Task: estimate the DFT (r2SCAN) result for OSTi in P2_13.
Answer: phonon thermal conductivity κph in the direction where it is highest, from the Boltzmann equation with r2SCAN at 300 K 9.08 W m-1 K-1

Q: What does DFT (r2SCAN) give for RaNb8O14 in Pbam?
A: The phonon thermal conductivity κph in the direction where it is highest, from the Boltzmann equation with r2SCAN at 300 K is 7.30 W m-1 K-1.

Q: What does DFT (r2SCAN) give for calcite BLuO3 in R-3c?
A: The phonon thermal conductivity κph in the direction where it is highest, from the Boltzmann equation with r2SCAN at 300 K is 9.43 W m-1 K-1.

Q: What does DFT (r2SCAN) give for AlO3Si in P-31m?
A: The phonon thermal conductivity κph in the direction where it is highest, from the Boltzmann equation with r2SCAN at 300 K is 68.52 W m-1 K-1.

Task: estimate the DFT (r2SCAN) result for Si2Se in Ama2 (temperature: 300, grain: 20).
Answer: phonon thermal conductivity κph in the direction where it is highest, from the Boltzmann equation with r2SCAN at 300 K 15.75 W m-1 K-1, directionally averaged lattice thermal conductivity κl at 300 K for a monoisotopic composition (Peierls–Boltzmann equation, r2SCAN) 15.26 W m-1 K-1, r2SCAN BTE 4ph share of heat-carrying phonon scattering at T = 300 K 8.7 %, phonon mean free path at which the normalized cumulative κL reaches 0.5 (BTE with r2SCAN, T = 300 K) 50.3 nm, lattice thermal conductivity along the a axis at 300 K from the Boltzmann transport equation with r2SCAN 13.20 W m-1 K-1 and κL along b at 300 K (r2SCAN, phonon BTE) 15.75 W m-1 K-1

Q: What does DFT (r2SCAN) give for CaLaMgO6Ta in P2_1 (temperature: 300)?
A: The phonon thermal conductivity κph in the direction where it is highest, from the Boltzmann equation with r2SCAN at 300 K is 3.83 W m-1 K-1, the directionally averaged lattice thermal conductivity κl at 300 K for a monoisotopic composition (Peierls–Boltzmann equation, r2SCAN) is 3.58 W m-1 K-1, the r2SCAN BTE 4ph share of heat-carrying phonon scattering at T = 300 K is 5.6 %, the phonon mean free path at which the normalized cumulative κL reaches 0.5 (BTE with r2SCAN, T = 300 K) is 52.3 nm, the lattice thermal conductivity along the a axis at 300 K from the Boltzmann transport equation with r2SCAN is 3.81 W m-1 K-1 and the κL along b at 300 K (r2SCAN, phonon BTE) is 3.45 W m-1 K-1.

Task: estimate the DFT (r2SCAN) result for AlCuSSe in Cc (temperature: 300).
Answer: phonon thermal conductivity κph in the direction where it is highest, from the Boltzmann equation with r2SCAN at 300 K 6.84 W m-1 K-1, directionally averaged lattice thermal conductivity κl at 300 K for a monoisotopic composition (Peierls–Boltzmann equation, r2SCAN) 6.05 W m-1 K-1, r2SCAN BTE 4ph share of heat-carrying phonon scattering at T = 300 K 11.2 %, phonon mean free path at which the normalized cumulative κL reaches 0.5 (BTE with r2SCAN, T = 300 K) 178.8 nm, lattice thermal conductivity along the a axis at 300 K from the Boltzmann transport equation with r2SCAN 5.80 W m-1 K-1 and κL along b at 300 K (r2SCAN, phonon BTE) 5.41 W m-1 K-1

Q: What does DFT (r2SCAN) give for RuSn in P2_13?
A: The phonon thermal conductivity κph in the direction where it is highest, from the Boltzmann equation with r2SCAN at 300 K is 5.02 W m-1 K-1.

Task: estimate the DFT (r2SCAN) result for B3InO6 in Ibam (temperature: 300).
Answer: phonon thermal conductivity κph in the direction where it is highest, from the Boltzmann equation with r2SCAN at 300 K 6.32 W m-1 K-1, directionally averaged lattice thermal conductivity κl at 300 K for a monoisotopic composition (Peierls–Boltzmann equation, r2SCAN) 4.34 W m-1 K-1, r2SCAN BTE 4ph share of heat-carrying phonon scattering at T = 300 K 10.0 %, phonon mean free path at which the normalized cumulative κL reaches 0.5 (BTE with r2SCAN, T = 300 K) 5.6 nm, lattice thermal conductivity along the a axis at 300 K from the Boltzmann transport equation with r2SCAN 3.06 W m-1 K-1 and κL along b at 300 K (r2SCAN, phonon BTE) 3.36 W m-1 K-1

Task: estimate the DFT (r2SCAN) result for Be2SnSiAs4 in I-4.
Answer: phonon thermal conductivity κph in the direction where it is highest, from the Boltzmann equation with r2SCAN at 300 K 37.08 W m-1 K-1

Task: estimate the r2SCAN+rVV10 result for Mg3CdTe4 in P-43m (temperature: 300).
Answer: phonon thermal conductivity κph in the direction where it is highest, from the Boltzmann equation with r2SCAN at 300 K 6.62 W m-1 K-1, directionally averaged lattice thermal conductivity κl at 300 K for a monoisotopic composition (Peierls–Boltzmann equation, r2SCAN) 6.79 W m-1 K-1, r2SCAN BTE 4ph share of heat-carrying phonon scattering at T = 300 K 19.3 %, phonon mean free path at which the normalized cumulative κL reaches 0.5 (BTE with r2SCAN, T = 300 K) 122.1 nm, lattice thermal conductivity along the a axis at 300 K from the Boltzmann transport equation with r2SCAN 6.62 W m-1 K-1 and κL along b at 300 K (r2SCAN, phonon BTE) 6.62 W m-1 K-1

Q: What does r2SCAN+rVV10 give for Al5Sb3Te3 in Pmm2?
A: The phonon thermal conductivity κph in the direction where it is highest, from the Boltzmann equation with r2SCAN at 300 K is 12.55 W m-1 K-1.

Q: What does r2SCAN+rVV10 give for nadorite (ClO2PbSb)?
A: The phonon thermal conductivity κph in the direction where it is highest, from the Boltzmann equation with r2SCAN at 300 K is 3.55 W m-1 K-1.

Q: What does r2SCAN+rVV10 give for KCuTe in P63/mmc?
A: The phonon thermal conductivity κph in the direction where it is highest, from the Boltzmann equation with r2SCAN at 300 K is 3.98 W m-1 K-1.

Q: What does DFT (r2SCAN) give for B4DyMo in Pbam?
A: The phonon thermal conductivity κph in the direction where it is highest, from the Boltzmann equation with r2SCAN at 300 K is 36.30 W m-1 K-1 and the κL(isotopically pure)/κL(natural) − 1 (r2SCAN, 300 K) is 9.6 %.

Q: What does r2SCAN+rVV10 give for Mg4CdS5 in R3m?
A: The phonon thermal conductivity κph in the direction where it is highest, from the Boltzmann equation with r2SCAN at 300 K is 17.40 W m-1 K-1.